Computed values

| Compound | Case | Method | Remark | Sc 2p BE shift referenced to the scandium-on-aluminum defect with charge 0 [eV] |
|---|---|---|---|---|
| aluminium nitride | complex formed by a Ge-on-Al substitution and a Sc-on-Al substitution, charge -1, atom: Sc with 4 N at 1.99 to 2.14 Å, part of the defect | HSE06 ΔSCF on r2SCAN geometries | such values missed their lab check, which had only other elements | -1.04 |